DFT results

At the r²SCAN+U level, olivine-type MnCaSiO4 (300 K) shows a phononic part of the thermal conductivity for heat flow along the crystallographic a axis of 3.6 W m-1 K-1, a lattice thermal conductivity along the b axis of 5.3 W m-1 K-1 and a κ_ph ∥ c of 5.3 W m-1 K-1.

At the r2SCAN level, orthorhombic CoBaOS (Cmcm) (600 K) shows a phononic part of the thermal conductivity for heat flow along the crystallographic a axis of 1.8 W m-1 K-1, a lattice thermal conductivity along the b axis of 1.4 W m-1 K-1 and a κ_ph ∥ c of 2.1 W m-1 K-1.

At the r²SCAN+U level, trigonal barium cobalt tantalate (P-3m1) (600 K) shows a phononic part of the thermal conductivity for heat flow along the crystallographic a axis of 3.2 W m-1 K-1, a lattice thermal conductivity along the b axis of 3.2 W m-1 K-1 and a κ_ph ∥ c of 2.6 W m-1 K-1.

At the r2SCAN level, TlAgZnF6 (P-31c) (at 300 K) shows a phononic part of the thermal conductivity for heat flow along the crystallographic a axis of 1.0 W m-1 K-1, a lattice thermal conductivity along the b axis of 1.0 W m-1 K-1 and a κ_ph ∥ c of 0.73 W m-1 K-1.

According to r²SCAN+rVV10, tetragonal ordered Mg0.5Cd0.5Se (I-42d) (300 K) has a κ_lat of 5.2 W m-1 K-1, an isotope-pure lattice thermal conductivity (LTC) of 5.3 W m-1 K-1, a phonon thermal conductivity κ_ph in grains of size 100 nm of 2.5 W m-1 K-1, a lattice component of thermal diffusivity of 3.6 mm²/s, a C_V of 1.43 MJ/(m³ K) and a heat-capacity-weighted mean anharmonic linewidth relative to frequency (%) of 1.2.

According to r2SCAN, monoclinic BeK2O2 (P21/c) (300 K) has a phononic part of the thermal conductivity for heat flow along the crystallographic a axis of 1.2 W m-1 K-1, a lattice thermal conductivity along the b axis of 0.89 W m-1 K-1 and a κ_ph ∥ c of 1.1 W m-1 K-1.

At the r2SCAN level, rhombohedral In4MnAgS8 (R3m) (600 K) (remark: metallic, and in good metals electrons carry most of the heat; the lattice part leaves out scattering by electrons, so may be too high) shows a phononic part of the thermal conductivity for heat flow along the crystallographic a axis of 1.2 W m-1 K-1, a lattice thermal conductivity along the b axis of 1.2 W m-1 K-1 and a κ_ph ∥ c of 1.1 W m-1 K-1.

At the r2SCAN level, tetragonal garnet calcium metagermanate (600 K) shows a phononic part of the thermal conductivity for heat flow along the crystallographic a axis of 2.8 W m-1 K-1, a lattice thermal conductivity along the b axis of 2.8 W m-1 K-1 and a κ_ph ∥ c of 2.8 W m-1 K-1.

At the r²SCAN+rVV10 level, tetragonal thallium indium telluride (I4/mcm) (300 K) shows a κ_lat of 0.53 W m-1 K-1, an isotope-pure lattice thermal conductivity (LTC) of 0.54 W m-1 K-1, a phonon thermal conductivity κ_ph in grains of size 100 nm of 0.47 W m-1 K-1, a lattice component of thermal diffusivity of 0.43 mm²/s, a C_V of 1.24 MJ/(m³ K) and a heat-capacity-weighted mean anharmonic linewidth relative to frequency (%) of 6.1. As measured, it has a thermal conductivity of 0.5 W/(m K) (TlSe type).

According to r2SCAN, tetragonal CoCu2SiS4 (I-42m) (600 K) has a κ_lat of 4.1 W m-1 K-1, an isotope-pure lattice thermal conductivity (LTC) of 4.1 W m-1 K-1, a phonon thermal conductivity κ_ph in grains of size 100 nm of 2.4 W m-1 K-1, a lattice component of thermal diffusivity of 1.8 mm²/s, a C_V of 2.27 MJ/(m³ K) and a heat-capacity-weighted mean anharmonic linewidth relative to frequency (%) of 4.5.

At the r2SCAN level, rhombohedral SrPtB2O6 (R-3) (300 K) shows a κ_lat of 10 W m-1 K-1, an isotope-pure lattice thermal conductivity (LTC) of 10 W m-1 K-1, a phonon thermal conductivity κ_ph in grains of size 100 nm of 6.2 W m-1 K-1, a lattice component of thermal diffusivity of 4.5 mm²/s, a C_V of 2.26 MJ/(m³ K) and a heat-capacity-weighted mean anharmonic linewidth relative to frequency (%) of 1.1.

At the r²SCAN+U level, NiMgSiO4 olivine (600 K) shows a phononic part of the thermal conductivity for heat flow along the crystallographic a axis of 3.3 W m-1 K-1, a lattice thermal conductivity along the b axis of 6.1 W m-1 K-1 and a κ_ph ∥ c of 7.0 W m-1 K-1.

At the r²SCAN+U level, cubic CrBa2SbO6 (Fm-3m) (600 K) shows a κ_lat of 4.6 W m-1 K-1, an isotope-pure lattice thermal conductivity (LTC) of 4.6 W m-1 K-1, a phonon thermal conductivity κ_ph in grains of size 100 nm of 3.4 W m-1 K-1, a lattice component of thermal diffusivity of 1.5 mm²/s, a C_V of 2.98 MJ/(m³ K) and a heat-capacity-weighted mean anharmonic linewidth relative to frequency (%) of 3.7.

At the r²SCAN+U level, MnAs2O6 (P-31m) (at 600 K) shows a κ_lat of 6.8 W m-1 K-1, an isotope-pure lattice thermal conductivity (LTC) of 6.8 W m-1 K-1, a phonon thermal conductivity κ_ph in grains of size 100 nm of 5.6 W m-1 K-1, a lattice component of thermal diffusivity of 1.9 mm²/s, a C_V of 3.55 MJ/(m³ K) and a heat-capacity-weighted mean anharmonic linewidth relative to frequency (%) of 2.3.

At the r2SCAN level, orthorhombic molybdenum digermanide (600 K) (remark: metallic, and in good metals electrons carry most of the heat; the lattice part leaves out scattering by electrons, so may be too high) shows a κ_lat of 8.1 W m-1 K-1, an isotope-pure lattice thermal conductivity (LTC) of 8.9 W m-1 K-1, a phonon thermal conductivity κ_ph in grains of size 100 nm of 6.1 W m-1 K-1, a lattice component of thermal diffusivity of 3.2 mm²/s, a C_V of 2.58 MJ/(m³ K) and a heat-capacity-weighted mean anharmonic linewidth relative to frequency (%) of 0.82.

According to r2SCAN, tetragonal PtEu2BaO5 (P-4b2) (300 K) has a phononic part of the thermal conductivity for heat flow along the crystallographic a axis of 1.9 W m-1 K-1, a lattice thermal conductivity along the b axis of 1.9 W m-1 K-1 and a κ_ph ∥ c of 2.6 W m-1 K-1.

At the r²SCAN+U level, FeScIn2O6 (R3) (at 600 K) shows a κ_lat of 5.3 W m-1 K-1, an isotope-pure lattice thermal conductivity (LTC) of 5.3 W m-1 K-1, a phonon thermal conductivity κ_ph in grains of size 100 nm of 3.7 W m-1 K-1, a lattice component of thermal diffusivity of 1.6 mm²/s, a C_V of 3.28 MJ/(m³ K) and a heat-capacity-weighted mean anharmonic linewidth relative to frequency (%) of 4.2.

According to r²SCAN+U, CuFeAsO6 (C2/c) (at 300 K) has a phononic part of the thermal conductivity for heat flow along the crystallographic a axis of 15 W m-1 K-1, a lattice thermal conductivity along the b axis of 14 W m-1 K-1 and a κ_ph ∥ c of 7.2 W m-1 K-1.

According to r²SCAN+U, orthorhombic PdCoCuO4 (Imma) (600 K) has a phononic part of the thermal conductivity for heat flow along the crystallographic a axis of 8.2 W m-1 K-1, a lattice thermal conductivity along the b axis of 8.9 W m-1 K-1 and a κ_ph ∥ c of 8.5 W m-1 K-1.

According to r²SCAN+U, orthorhombic VAl4O7 (Cmcm) (600 K) has a κ_lat of 8.0 W m-1 K-1, an isotope-pure lattice thermal conductivity (LTC) of 8.0 W m-1 K-1, a phonon thermal conductivity κ_ph in grains of size 100 nm of 5.9 W m-1 K-1, a lattice component of thermal diffusivity of 2.5 mm²/s, a C_V of 3.19 MJ/(m³ K) and a heat-capacity-weighted mean anharmonic linewidth relative to frequency (%) of 1.7.

According to r2SCAN, monoclinic scandium sesquiselenide (C2/m) (600 K) has a κ_lat of 2.2 W m-1 K-1, an isotope-pure lattice thermal conductivity (LTC) of 2.2 W m-1 K-1, a phonon thermal conductivity κ_ph in grains of size 100 nm of 1.7 W m-1 K-1, a lattice component of thermal diffusivity of 1.3 mm²/s, a C_V of 1.69 MJ/(m³ K) and a heat-capacity-weighted mean anharmonic linewidth relative to frequency (%) of 3.4.

According to r²SCAN+U, hexagonal cerous phosphate (600 K) has a phononic part of the thermal conductivity for heat flow along the crystallographic a axis of 1.8 W m-1 K-1, a lattice thermal conductivity along the b axis of 1.8 W m-1 K-1 and a κ_ph ∥ c of 2.8 W m-1 K-1.

At the r2SCAN level, monoclinic ordered Sr0.2Ca0.8S (C2/m) (600 K) shows a κ_lat of 4.3 W m-1 K-1, an isotope-pure lattice thermal conductivity (LTC) of 4.3 W m-1 K-1, a phonon thermal conductivity κ_ph in grains of size 100 nm of 3.2 W m-1 K-1, a lattice component of thermal diffusivity of 2.5 mm²/s, a C_V of 1.69 MJ/(m³ K) and a heat-capacity-weighted mean anharmonic linewidth relative to frequency (%) of 2.2.

According to r²SCAN+rVV10, trigonal CrIn2Te4 (P-3m1) (300 K) (remark: metallic, and in good metals electrons carry most of the heat; the lattice part leaves out scattering by electrons, so may be too high) has a phononic part of the thermal conductivity for heat flow along the crystallographic a axis of 4.5 W m-1 K-1, a lattice thermal conductivity along the b axis of 4.5 W m-1 K-1 and a κ_ph ∥ c of 0.89 W m-1 K-1.